Formula, Symmetry, Theory, Result
Al3 La1 Ni2, No. 191, r2SCAN+rVV10, net magnetic moment 0.00 μB/atom
CaIn2Te4, R-3m, HSE06 hybrid DFT, calculated least direct gap 0.50 eV